First-principles data

According to r²SCAN, amorphous Ni63Al29Ta8 (remark: a learned potential made the glass) has a ρ of 8.170 g/cm3, an average number of nearest neighbors per atom of 12.2, a mean bond distance of 2.567 angstrom and a formation energy of -0.360 eV/atom. According to a learned potential, amorphous arsenic-antimony-selenium (20 at.% As, 18 at.% Sb and 62 at.% Se) has a ρ of 4.720 g/cm3 and a total atomic number density of 33.11 atoms/nm³. At the r²SCAN level, a-Si29.2Ca7.3O59N4.4 (remark: a learned potential made the glass) shows a static relative permittivity of 6.06. At the r²SCAN with HSE06's shift level, a-(Si0.11Te0.89)O2 (remark: a learned potential made the glass) shows a calculated Eg (Tauc) of 3.57 eV and an index of refraction (n) for 633 nm light of 2.105. At the r²SCAN+rVV10 level, a-(Zr0.65Ti0.35)O2 (remark: a learned potential made the glass) shows a ρ of 4.975 g/cm3, an E-modulus of 135 GPa, a mean cation coordination number of 6.33, a mean bond distance of 2.073 angstrom and a formation energy of -3.54 eV/atom. At the a learned potential level, amorphous Sb21Se47.4Te31.6 shows a ρ of 5.325 g/cm3 and a total atomic number density of 31.04 atoms/nm³. According to r²SCAN, a-Y-Hf-O (cation ratio Y:Hf = 54:46) (remark: a learned potential made the glass) has a static relative permittivity of 19.4. At the r²SCAN with HSE06's shift level, amorphous Sn76Hf24 oxide (remark: a learned potential made the glass) shows a calculated Eg (Tauc) of 2.87 eV and an index of refraction (n) for 633 nm light of 2.061. At the r²SCAN level, a-Si-Ca-B-Mg-O (cation ratio Si:Ca:B:Mg = 57:17:14:12) (remark: a learned potential made the glass) shows a static relative permittivity of 6.06. At the r²SCAN level, a-Sn-Al-Ga-O (cation ratio Sn:Al:Ga = 51:30:19) (remark: a learned potential made the glass) shows a static relative permittivity of 13.8. At the r²SCAN with HSE06's shift level, amorphous germanium-tellurium-sulfur (38 at.% Ge, 46 at.% Te and 16 at.% S) (remark: a learned potential made the glass) shows an index of refraction (n) for 1550 nm light of 3.753. According to r²SCAN with HSE06's shift, a-Ga3GeTe6 (remark: a learned potential made the glass; this method failed a lab check: Tauc gap, between like materials) has a calculated Eg (Tauc) of 0.790 eV.